Computed values

compound; space group; case; theory; result
51R-silicon carbide; -; +1.5% (0001) biaxial strain, out-of-plane dimension fixed; r²SCAN; "mean distance to the nearest neighbour 1.896 Å; shortest distance from C to its first shell of neighbours 1.893 Å; longest distance from C to its first shell of neighbours 1.909 Å"
rhombohedral Ce₂SnPbO₆; #146; +3% (0001) biaxial strain, out-of-plane dimension fixed; PBEsol; "mean distance to the nearest neighbour 2.218 Å; shortest distance from O to its first shell of neighbours 2.193 Å; longest distance from O to its first shell of neighbours 2.349 Å"
LiAg5Ge2; Pm; on the lattice of LiAg5Sn2; PBEsol; "mean distance to the nearest neighbour 2.885 Å; mean distance from the Ge site to its 12 nearest neighbours 2.921 Å"
hexagonal ScTlS₂; #194; +1.8% [0001]/[1-100] shear strain; r²SCAN; "mean distance to the nearest neighbour 2.737 Å; shortest distance from S to its first shell of neighbours 2.597 Å; longest distance from S to its first shell of neighbours 2.609 Å"